DFT results

Within r²SCAN, the (100) face of orthorhombic Nb2AsP in Imm2, orthorhombic (slab thickness = 10.1 Å) (remark: doubtful: it includes the strain energy of another functional's geometry) is found to have a γ_surf of 2.52 J/m².

Within WC, Li2AgSn2 in I41/amd is found to have a calculated band gap of 0.00 eV.

Janus SnSSe in P3m1 was studied in PET-OMat-S+D3(BJ) (machine-learned potential), where its average volume per atom equals 24.3 Å^3/atom.

Within PBEsol+D3(BJ), the (110) surface of Li2ClF in P4/mmm (9.5 Å film) (remark: doubtful: the cells may differ in a second way, such as a distortion that only some of them made, so their differences needn't come from the stated change) is found to have an ionization energy of 7.39 eV.

The (11-20) surface of Ga3PAsSb in P3m1 (6.2 Å film) was studied in PBEsol, where its ionization energy equals 4.95 eV.

Within PBE, the (110) face of orthorhombic HfTi3 in Pmmm, orthorhombic (slab thickness = 4.9 Å) is found to have a vacuum work function of 4.03 eV.

monoclinic Al7InN4P4 in Cm, monoclinic was studied in PBE, where its average volume per atom equals 15.6 Å^3/atom.

A two-dimensional structure of BiSb3O4Br4 was studied in PBEsol, where its highest Γ-point phonon frequency of the simulation cell equals 527.1 cm^-1.

Within PBE0, Bi4Se5S in Pm is found to have a calculated band gap of 1.38 eV.

Within PBEsol, the (110) face of half-Heusler YAuSn in F-43m, cubic (slab thickness = 7.0 Å) is found to have a vacuum work function of 4.13 eV.

Within PBEsol, the (110) face of tetragonal MnAu4 in I4/m, tetragonal (slab thickness = 4.5 Å) is found to have a magnetic moment of 0.86 μ_B/atom.

SnSi3C4 in R3m was studied in r²SCAN, where its hole conductivity effective mass (directional harmonic mean) equals 0.541 mₑ.

The (110) face of orthorhombic TiTaGe2Si2 in F222, orthorhombic (slab thickness = 6.3 Å) was studied in PBEsol, where its density of states N(E) averaged over approximately EF ± 0.2 eV equals 0.524 states/eV per atom.

Within RPBE, TaNb5N6 in P-6 (remark: doubtful: it includes the strain energy of another functional's geometry) is found to have a mixing energy relative to TaN and NbN in the P-62m structure of -6.207 meV atom⁻¹.

tetragonal CuAgBr2 in P-4m2, tetragonal was studied in AM05, where its modulus of rigidity (Hill average) equals 4.68 GPa, its Young's modulus E in the Hill approximation equals 13.48 GPa, its Poisson's ratio νH in the Hill approximation equals 0.440, its longitudinal wave velocity of the polycrystalline aggregate equals 2.888 km s⁻¹, its vt (polycrystal) equals 0.943 km s⁻¹ and its Debye temperature from elastic constants equals 107.7 K.

monoclinic Ta4NbVC4 in C2/m, monoclinic was studied in PW91, where its density of states N(E) averaged over approximately EF ± 0.4 eV equals 0.384 states/eV per atom.

Nitrogen incorporated on the sulfur sublattice (site 3 of 3) in monoclinic ZrS3 in P21/m, monoclinic (1-in-24 doping, with +2% equibiaxial strain parallel to (001)) was studied in r²SCAN+D3(BJ)-ATM, where its net spin magnetization integrated over the cell equals 1 μ_B and its maximum local spin moment equals 0.308 μ_B.

Within PBEsol, the (001) surface of rutile TiO2 in P42/mnm (5.9 Å film) is found to have an average nearest-neighbor distance ⟨dNN⟩ of 1.794 Å, a slab thickness between the outermost nuclei of 4.654 Å and a smallest interatomic separation of 1.773 Å.

Within PBEsol, phosphorus incorporated on the germanium sublattice (site 5 of 9) in trigonal Ge3Si in P3m1, trigonal (1 out of 27) is found to have an a of 3.954 Å, a c-axis length of 19.55 Å, a mean distance between the dopant and its 4 nearest neighbours of 2.366 Å and a ΔV/V (per-atom volumes) of -0.437 %.

Within PBE, the (010) face of monoclinic TiVCo2Si2 in P21/m, monoclinic (slab thickness = 7.2 Å) is found to have a vacuum work function of 4.62 eV.

Within r²SCAN+SOC, a (001) film of PdAu2 (about 12 Å thick, with Ag for the outermost Au) is found to have a density of states N(E) averaged over approximately EF ± 0.2 eV of 0.373 states/eV per atom.

Within vdW-DF-C09, triclinic Y2Sc6AlInN10 in P1, triclinic is found to have a hole conductivity effective mass (directional harmonic mean) of 0.504 mₑ.

Within PBE+D3(BJ), the (100) face of orthorhombic Li2AgSb in Cmcm, orthorhombic (slab thickness = 8.1 Å) is found to have a CBM depth below vacuum of 2.93 eV.

Zinc incorporated on the antimony sublattice in rhombohedral Li3SbS3 in R-3, rhombohedral (1 out of 4) was studied in PBEsol, where its a equals 6.931 Å, its c-axis length equals 18.76 Å, its mean distance between the dopant and its 3 nearest neighbours equals 2.521 Å and its ΔV/V (per-atom volumes) equals -4.869 %.